DFT results

crystal & functional & Zn-Si distance to the leaving ligand in the reactant [Å] & total Wiberg-Mayer bond order to the leaving ligand & relaxed force constant of the bond that breaks [N/m] & Bader charge on the leaving ligand in the reactant [e] & electronic dissociation energy to unrelaxed fragments [kJ/mol] \\
\hline
gas-phase reaction ZnMe(SiMe3) → ZnMe + SiMe3 & PBE0-D3(BJ) & 2.372 & 0.62 & 128 & -0.06 & 279 \\